Computed values

Task: estimate the r2SCAN+rVV10 result for RhV3 (#166).
Answer: magnetic moment 0.00 μB per atom

Q: What does PBEsol, fully quasi-harmonic give for AlTi2B2 (#187)?
A: The mean linear thermal expansion at 300 K in the full quasi-harmonic approximation by PBEsol is 6.5 10⁻⁶/K.

Task: estimate the r2SCAN+U result for PtMnI6 (#148).
Answer: holes' least distance to the next band, among the states near their edge 0.04 eV, hole mass in the lightest direction 0.68 mₑ, hole mass in the heaviest direction 3.18 mₑ and holes' distance to the next band at their edge 0.19 eV

Q: What does r2SCAN+rVV10 give for NaCs3O2 (#166)?
A: The computed Kane energy of the transition across the least direct gap is 0.26 eV and the computed height of the onset of absorption above the band gap is 0.33 eV.

Q: What does DFT-r2SCAN give for BiBaNaF6 (#143)?
A: The volume is 15.2 Å³ per atom.

Task: estimate the r2SCAN+rVV10 result for Lu2Al (Pnma).
Answer: magnetic moment 0.00 μB per atom

Q: What does DFT-r2SCAN give for Ga2MgSiN4 (#121)?
A: The electron effective mass is 0.28 electron masses.

Q: What does DFT-HSE06 give for ScAgCs2Cl6 (#225)?
A: The computed band gap is 4.89 eV.

Q: What does r2SCAN+rVV10 give for CaPtP (Pmc21)?
A: The formation energy is -1.27 eV per atom.

Task: estimate the DFT-r2SCAN result for CdMgS2 (#156).
Answer: electron effective mass 0.23 electron masses

Q: What does DFT-r2SCAN give for Ba2AlTaO6 (Fm-3m)?
A: The electronic permittivity is 4.31, the lowest optical vibration at Γ is 141 cm⁻¹, the highest vibration at Γ, with the longitudinal shift is 782 cm⁻¹ and the mean frequency of the polar vibrations is 252 cm⁻¹.

Task: estimate the r2SCAN+rVV10 result for TiScNCl2 (#156).
Answer: density 3.69 g/cm³, energy above competing phases 100 meV/atom, cohesive energy 5.44 eV/atom and states at Fermi level 0.19 per eV per atom

Q: What does DFT-r2SCAN give for PtOsCe2 (#38)?
A: The density is 12.39 g/cm³, the energy above competing phases is 78 meV/atom, the cohesive energy is 6.08 eV/atom and the states at Fermi level is 1.42 per eV per atom.

Task: estimate the r2SCAN+D4 result for La2GeCl2 (#166).
Answer: formation energy -2.00 eV per atom

Q: What does r2SCAN+rVV10 give for NaSnCl3 (Pna21)?
A: The formation energy is -1.59 eV per atom.

Task: estimate the DFT-r2SCAN result for Zr3Hf (#221).
Answer: formation energy 0.08 eV per atom